Computed values

compound; symmetry; system; functional; remark; energy relative to the Cm order with 14% unlike pairs [meV/atom]
Pb2Sn2HgS5; Cm; Cm-ordered, unlike-pair fraction 62%; mBEEF; doubtful: it includes the strain energy of another functional's geometry; -1.597